1. a-SiO2 slab with 4.1 surface OH per nm², reaction O-H* + Mo(MeCp)(CO)2(NO) → O-Mo(CO)2(NO)* + MeCpH (Mo(MeCp)(CO)2(NO) = dicarbonyl(methylcyclopentadienyl)(nitrosyl)molybdenum) at a full inhibitor layer of acetic acid (bound by AcOH + OH* → C2H3O2* + H2O; 3.4 per nm²), less one molecule per cell,, 1.45 nm² cell: r2SCAN+rVV10 (remark: an unconfirmed saddle; one patch of a glass that a learned potential made; the slab has a lower form) r‡(H–C) for the reacting atoms 1.89 Å, r‡(Mo–O) for the reacting atoms 2.65 Å, r‡(O–H) for the reacting atoms 0.99 Å, shortest of 5 reacting Mo–C distances in the TS geometry 2.46 Å, longest reacting Mo–C distance at the TS (of 5) 3.21 Å
2. a-HfO2 slab with 6.7 surface OH per nm², reaction O-H* + Y(MeCp)3 → O-Y(MeCp)2* + MeCpH (Y(MeCp)3 = tris(methylcyclopentadienyl)yttrium) at a full inhibitor layer of (dimethylamino)trimethylsilane (bound by SiMe3(NMe2) + H* → SiC3H9* + C2H7N; 2.5 per nm²), 1.19 nm² cell: r2SCAN+rVV10 (remark: a surface atom is drawn up, over an unknown barrier; an unconfirmed saddle; one patch of a glass that a learned potential made) r‡(H–C) for the reacting atoms 1.31 Å, r‡(Y–O) for the reacting atoms 2.26 Å, r‡(O–H) for the reacting atoms 1.40 Å, shortest of 5 reacting Y–C distances in the TS geometry 2.87 Å, longest reacting Y–C distance at the TS (of 5) 3.17 Å
3. amorphous Al2O3 with 7.2 OH per nm², reaction O-H* + InMe3 → O-InMe2* + CH4 (InMe3 = trimethylindium) at a full inhibitor layer of (dimethylamino)trimethylsilane (bound by SiMe3(NMe2) + H* → SiC3H9* + C2H7N; 2.7 per nm²), less one molecule per cell,, 1.11 nm² cell: r2SCAN+rVV10 (remark: one patch of a glass that a learned potential made; the slab has a lower form) r‡(H–C) for the reacting atoms 1.44 Å, reacting In-O distance at the transition state (shorter of two) 2.20 Å, longer of the two In-O distances involved in the reaction at the transition state 3.32 Å, r‡(O–H) for the reacting atoms 1.25 Å, r‡(In–C) for the reacting atoms 2.33 Å
4. amorphous Si3N4 surface with 4.3 NH2 nm⁻² and 4.3 NH nm⁻², reaction [C2H4S2]H* + Ru(EtCp)2 → [C2H4S2]Ru(EtCp)* + EtCpH (Ru(EtCp)2 = bis(ethylcyclopentadienyl)ruthenium) at a full inhibitor layer of 1,2-ethanedithiol (bound by ethanedithiol + NH2* → C2H5S2* + NH3; 3.4 per nm²), 1.16 nm² cell: r2SCAN+rVV10 (remark: one patch of a glass that a learned potential made; the reference layer relaxed to a lower form; the slab has a lower form) r‡(H–C) for the reacting atoms 1.45 Å, r‡(Ru–S) for the reacting atoms 2.37 Å, r‡(S–H) for the reacting atoms 1.60 Å, shortest of 5 reacting Ru–C distances in the TS geometry 2.28 Å, longest reacting Ru–C distance at the TS (of 5) 3.25 Å